[PBE+D3] I (iodine) in Fmmm, No. 69, at a pressure of 2 GPa: D(E) averaged from about 0.4 eV below to about 0.4 eV above E_F = 0.514 states/eV per atom
[GGA-PBEsol] SiC in Cc: D(E) averaged from about 0.4 eV below to about 0.4 eV above E_F = 0.041 states/eV per atom
[r2SCAN+D3(BJ)] B5 N6 Sb1 in P3m1, No. 156: D(E) averaged from about 0.4 eV below to about 0.4 eV above E_F = 0.040 states/eV per atom
[LDA] Ag3 Cu11 Ni2 in P3m1, No. 156: D(E) averaged from about 0.4 eV below to about 0.4 eV above E_F = 0.441 states/eV per atom
[GGA-PBE] Mo1 Re1 S3 Se1 in Pm, No. 6, (001) biaxial strain, ε_∥ = +3%, ε_⊥ = 0: D(E) averaged from about 0.4 eV below to about 0.4 eV above E_F = 0.457 states/eV per atom
[r2SCAN+rVV10] Ta2NbMoSe8 in Imm2 (remark: doubtful): D(E) averaged from about 0.4 eV below to about 0.4 eV above E_F = 0.553 states/eV per atom
[LDA] HfTi7N8 in P2/m, -1.5% biaxial strain in the (100) plane, other dimensions held: D(E) averaged from about 0.4 eV below to about 0.4 eV above E_F = 0.366 states/eV per atom, strain energy = 10.59 meV/atom, mean in-plane stress (negative in compression) = -12.39 GPa
[AM05] Co2 Si2 Ta1 Ti1 in Pmn21, No. 31, uniaxial strain ε = +1% along [001]: D(E) averaged from about 0.4 eV below to about 0.4 eV above E_F = 0.643 states/eV per atom
[LDA] Nb2WMoS8 in Pmm2, +1% uniaxial strain along [100] (remark: doubtful): D(E) averaged from about 0.4 eV below to about 0.4 eV above E_F = 0.442 states/eV per atom
[LDA] CrN in I4/mmm, +1.5% shear strain between [110] and [001] (remark: doubtful): D(E) averaged from about 0.4 eV below to about 0.4 eV above E_F = 0.784 states/eV per atom
[LDA] Cd3Sn2MgO6 in P4mm, at 3 GPa: D(E) averaged from about 0.4 eV below to about 0.4 eV above E_F = 0.072 states/eV per atom
[optB88-vdW] Pd1 Pt3 Si8 Ti4 in Pm, No. 6: D(E) averaged from about 0.4 eV below to about 0.4 eV above E_F = 0.576 states/eV per atom
[GGA-PBEsol] O8 Ti3 V1 in P-4m2, No. 115, at a pressure of 5 GPa: D(E) averaged from about 0.4 eV below to about 0.4 eV above E_F = 0.239 states/eV per atom, spin polarization around the Fermi energy = 80.38 %, largest local magnetic moment (spin contribution) = 0.900 μ_B
[r2SCAN+rVV10] Mo3Si3C5 in Cm: D(E) averaged from about 0.4 eV below to about 0.4 eV above E_F = 0.296 states/eV per atom
[LDA] Ag3 Al4 Cu3 La2 in Amm2, No. 38: D(E) averaged from about 0.4 eV below to about 0.4 eV above E_F = 0.455 states/eV per atom
[MS2] Ir1 Ni1 in P4/mmm, No. 123: D(E) averaged from about 0.4 eV below to about 0.4 eV above E_F = 1.180 states/eV per atom
[GGA-PBE] Ag7Cu5Sn3Sb in Pmm2: D(E) averaged from about 0.4 eV below to about 0.4 eV above E_F = 0.268 states/eV per atom
[r²SCAN] Cd1 Si1 Ti2 in Pmmm, No. 47: D(E) averaged from about 0.4 eV below to about 0.4 eV above E_F = 0.783 states/eV per atom
[GGA-PBEsol] C3 Mo1 N3 Ta5 in P3m1, No. 156: D(E) averaged from about 0.4 eV below to about 0.4 eV above E_F = 0.345 states/eV per atom
[GGA-PBEsol] CoAgRu2 in P6/mmm: D(E) averaged from about 0.4 eV below to about 0.4 eV above E_F = 1.476 states/eV per atom, spin polarization around the Fermi energy = -15.37 %, largest local magnetic moment (spin contribution) = 2.015 μ_B
[GGA-PBEsol] Ir1 Ni6 Pt1 Si8 in Pm, No. 6: D(E) averaged from about 0.4 eV below to about 0.4 eV above E_F = 0.280 states/eV per atom
[LDA] BaMoP2O8 in C2/m, +2% biaxial strain in the (001) plane, other dimensions held (remark: doubtful): D(E) averaged from about 0.4 eV below to about 0.4 eV above E_F = 0.248 states/eV per atom, spin polarization around the Fermi energy = 90.33 %
[GGA-PBEsol] LiNbOH3 in P-1: D(E) averaged from about 0.4 eV below to about 0.4 eV above E_F = 0.169 states/eV per atom
[r²SCAN] C3 Hf1 Mo1 Ta1 in P-3m1, No. 164, -2.25% strain along [11-20], no Poisson relaxation: D(E) averaged from about 0.4 eV below to about 0.4 eV above E_F = 0.324 states/eV per atom, strain energy = 10.91 meV/atom, σ (uniaxial, tension positive) = -13.96 GPa
[optB88-vdW] monoclinic Nb6C5, biaxial ε_∥ = +2.4%, (001) plane: D(E) averaged from about 0.4 eV below to about 0.4 eV above E_F = 0.357 states/eV per atom
[rSCAN] N8 Nb1 Ti7 in C2/m, No. 12: D(E) averaged from about 0.4 eV below to about 0.4 eV above E_F = 0.419 states/eV per atom
[GGA-PBE] Co9 Mg5 P7 in P-6, No. 174, +2% strain along [0001], no Poisson relaxation: D(E) averaged from about 0.4 eV below to about 0.4 eV above E_F = 0.698 states/eV per atom, strain energy = 3.592 meV/atom, σ (uniaxial, tension positive) = 3.982 GPa
[GGA-PBEsol] Li13 Sn5 in P-3m1, No. 164, uniaxial strain ε = +1.6% along [1-100]: D(E) averaged from about 0.4 eV below to about 0.4 eV above E_F = 0.188 states/eV per atom, strain energy = 0.879 meV/atom, σ (uniaxial, tension positive) = 0.936 GPa
[GGA-PBEsol] C7 Nb1 Ta6 in Immm, No. 71, (010) biaxial strain, ε_∥ = +2%, ε_⊥ = 0: D(E) averaged from about 0.4 eV below to about 0.4 eV above E_F = 0.334 states/eV per atom, strain energy = 23.47 meV/atom, mean in-plane stress (negative in compression) = 16.13 GPa
[SCAN] Nb1 Ru4 Sc2 Si4 Ta1 in Pm, No. 6: D(E) averaged from about 0.4 eV below to about 0.4 eV above E_F = 0.472 states/eV per atom
[GGA-PBEsol] ZrTaNbN3 in Amm2, +1.5% uniaxial strain along [100], other dimensions held: D(E) averaged from about 0.4 eV below to about 0.4 eV above E_F = 0.326 states/eV per atom, strain energy = 4.339 meV/atom, σ (uniaxial, tension positive) = 8.922 GPa
[GGA-PBEsol] Mn1 Ni1 P1 in Pnma, No. 62: D(E) averaged from about 0.4 eV below to about 0.4 eV above E_F = 0.643 states/eV per atom, spin polarization around the Fermi energy = -46.34 %, largest local magnetic moment (spin contribution) = 1.903 μ_B